compound & system & method & remark & piezoelectric constant e$_{33}$ [C/m2] & piezoelectric constant e$_{31}$ [C/m2] & piezoelectric constant e$_{15}$ [C/m2] & e$_{31}$,eff of a substrate-clamped thin film [C/m2] \\
\hline
lanthanum-doped wurtzite Al$_{0.67}$Sc$_{0.33}$N (16.7% of cation sites) & (0001)-oriented film at -3% biaxial strain, single Al$_{24}$Sc$_{16}$La$_8$N$_{48}$ special quasirandom structure, monodomain & r2SCAN & not checked against measurements & 1.83 & -0.42 & -1.07 & -1.27 \\